Within r2SCAN on r2SCAN+rVV10 geometries, a vacuum-separated ZrO$_2$ (-111) slab containing 6 cation layers and constructed from the monoclinic structure (space group P21/c) (Zr-site Y doping in the second metal layer, 2 Y and 1 vacant O site per 44 Å² of film, uncapped) (remark: the same calculation in r2SCAN+rVV10 missed its lab check; includes a move of the O vacancy to the surface) is found to have a segregation energy relative to the middle of the film (negative = favorable) of -0.503 eV per Y.